amorphous SiO2 with 1.4 free OH per nm², etch step (*O)SiF3 + H2O(g) → *OH + SiF3(OH)(g) (H2O breaking the last Si-O back bond; once the site has reacted with 2 HF), at the Si that starts bonded to F at 1.56, F at 1.57, F at 1.58 and O at 1.59 Å, whose 1.59 Å bond breaks, 1.45 nm² cell by rev-vdW-DF2//r2SCAN+rVV10 (remark: not checked against measurements; one patch of a glass that a learned potential made; one site of one small amorphous model; the surface is metastable, as it has a lower form) => pre-reaction adsorption energy (negative = favorable) -0.55 eV, ΔE_rxn with reactants and products at infinite separation 0.39 eV, reaction energy ΔE_r (free reactants to adsorbed products, desorption excluded) -0.36 eV, desorption energy of the gas-phase product 0.74 eV
Cl-terminated Ge(110), reaction SiH4(g) + Cl* → SiH3* + HCl(g) (exchange with a surface group; the two bonds swap partners) at a surface Ge atom, cell cross-section 1.36 nm² parallel to the surface by ωB97M-V//r2SCAN+rVV10 with a CCSD(T) cluster correction (remark: not checked against measurements; includes the strain of a crowded layer) => adsorption energy prior to reaction, negative for binding -0.20 eV, energy of the separated products relative to the separated reactants -0.04 eV
β-Si3N4(0001) with 6.0 NH2 and 6.0 NH per nm², reaction N-H* + SiHMe3 → N-SiMe3* + H2 (first ligand exchange), 1.50 nm² cell by RPBE//r2SCAN+rVV10 (remark: not checked against measurements) => adsorption energy prior to reaction (negative values indicate binding) 0.18 eV, reaction energy with reactants and products at infinite separation 0.11 eV, energy of reaction with all products still adsorbed, relative to the isolated reactants 0.11 eV, desorption energy E_des of the gaseous product 0.00 eV